First-principles data

Experimentally, Na2O (Fm-3m) has a static permittivity of 15 (at 450 MHz). According to DFT (PBEsol), cubic sodium oxide (Fm-3m) has an ε(0) of 7.2.
According to HSE06@PBE, a (10-10)-oriented surface of rhombohedral NaLaTe<sub>2</sub> (R-3m) (6.6 Å slab) has an electron affinity of 2.49 eV.
At the DFT (PBEsol) level, a (10-10)-oriented surface of hexagonal TiCoSi (P-62m) (20.6 Å slab) shows a surface energy per unit area of 3.10 J m-2.
According to PBE+U, rhombohedral ZnCdSn<sub>2</sub>O<sub>6</sub> (R3) (remark: doubtful: it includes the strain energy of another functional's geometry) has a mixing enthalpy with respect to R-3 CdSnO<sub>3</sub> and R-3 ZnSnO<sub>3</sub> of 8.912 meV/atom.
According to DFT (PBE), monoclinic Mg<sub>5</sub>Zn<sub>2</sub>O<sub>7</sub> (C2/m) has a G<sub>VRH</sub> of 96.65 GPa, a VRH-averaged elastic modulus E of 240.2 GPa and a Poisson's ratio ν<sub>H</sub> in the Hill approximation of 0.243.
At the r2SCAN+rVV10 level, a two-dimensional crystal of rhombohedral bismuth telluride (R-3m) (1-layer) shows a cleavage energy of 0.30 J m-2.
According to DFT (PBE), rhombohedral Sn<sub>3</sub>SiGeC<sub>3</sub> (R3m) has a volume of 17.5 Å^3/atom.
At the DFT-LDA level, rhombohedral CdMnSSe (R3m) (remark: not the ground state; doubtful) shows an electronic DOS in a window of about ±0.2 eV centered on the Fermi energy of 0.145 states/eV per atom and a spin polarisation near the Fermi level of 59.79 %.
According to PBEsol+D3(BJ)-ATM+SOC, a two-dimensional crystal of rhombohedral tungsten disulfide (4 monolayers) has a cleavage energy of 0.75 J m-2.
According to MACE-MPA-0 (machine-learned potential), rhombohedral lithium indium oxide (R-3m) has an elastic tensor component C<sub>44</sub> of 29.46 GPa, a Poisson's ratio ν<sub>H</sub> in the Hill approximation of 0.302, a polycrystalline P-wave velocity of 5.171 km s⁻¹, a transverse elastic wave velocity in the polycrystal of 2.752 km s⁻¹ and a Θ<sub>D</sub> (elastic) of 407.8 K.
At the optB88-vdW level, a two-dimensional crystal of trigonal ZrSeTe (P3m1) (1-layer) shows a calculated bandgap energy of 0.00 eV.
At the PET-OMat-S (machine-learned potential) level, a (0 0 1)-oriented surface of monoclinic Ni<sub>2</sub>Cu<sub>3</sub> (C2/m) (3.9 Å slab) shows a surface energy per unit area of 2.39 J m-2.
At the DFT-LDA level, monoclinic In<sub>5</sub>GaAs<sub>6</sub> (Pm) shows an average distance from As to its 4 nearest neighbors of 2.585 Å.
At the LAK level, trigonal Mg<sub>2</sub>VBr<sub>6</sub> (P-31m) (remark: doubtful: it includes the strain energy of another functional's geometry) shows a heat of formation of -1.67 eV per atom.
According to SCAN, monoclinic Co<sub>3</sub>NiSi<sub>2</sub> (Pm) (remark: doubtful: it includes the strain energy of another functional's geometry) has a heat of formation of -0.46 eV per atom.
According to optB86b-vdW, In substituting for Al (site 1 of 2) in Sc3GaAl2N6 (P1) (1 in 4) has a calculated width of the largest electronic gap close to E<sub>F</sub> of 2.806 eV and a calculated HOMO-LUMO energy gap ΔE<sub>HL</sub> of 2.806 eV.
According to DFT (PBEsol), a (1 1 1)-oriented surface of antifluorite potassium hexachloroplatinate (17.3 Å slab) has an electron affinity of 4.85 eV.
At the DFT (PBEsol) level, the point defect Ge<sub>Sb</sub> (site 2 of 5) in monoclinic In<sub>2</sub>Ga<sub>4</sub>PSb<sub>5</sub> (Pm) (1/10 substitution) (remark: doubtful: it includes the strain energy of another functional's geometry) shows a ΔE<sub>sub</sub> of 0.36 eV.
At the DFT (PBE) level, a (1 1 1)-oriented surface of fluorite-type cobalt disilicide (Fm-3m) (18.6 Å slab) shows an average nearest-neighbor distance of 2.317 Å, an extent of the slab's atomic coordinates along the surface normal of 16.94 Å and a minimum interatomic distance of 2.298 Å.
At the r2SCAN meta-GGA level, monoclinic Ga<sub>3</sub>AlPAs<sub>3</sub> (Cm) shows a lattice parameter a of 13.16 Å, a unit-cell parameter b of 3.973 Å, a cell length c of 6.874 Å, a mass per unit volume of 4.614 g/cm^3, an average nearest-neighbor distance of 2.409 Å and a β angle of the conventional unit cell of 100.1 °.
According to PBE+D3(BJ), Te substituting for I (site 1 of 2) in beta-BiI (C2/m) (1 in 12) has a lattice parameter a of 14.36 Å, a unit-cell parameter b of 4.351 Å, a cell length c of 10.55 Å, a ⟨d<sub>NN</sub>⟩ (dopant site, 2-fold coordination) of 2.958 Å and a volumetric strain based on volume per atom of -1.679 %.
According to r2SCAN meta-GGA, a neutral Fe vacancy in FeNi3B4 (Pm) (32-atom cell, from the pure elements) (remark: doubtful: it includes the strain energy of another functional's geometry) has a defect formation enthalpy ΔH<sub>f</sub> of 1.83 eV.
According to DFT (PBEsol), a two-dimensional crystal of HfSn<sub>3</sub>S<sub>6</sub>Se<sub>2</sub> has a heat of formation of -0.63 eV per atom.
At the DFT (PBEsol) level, a slab model of the (001) surface of indium (thickness of about 12 Å, with substitution of the outermost In by Ti) shows a total magnetic moment per atom of 0.44 μB/atom.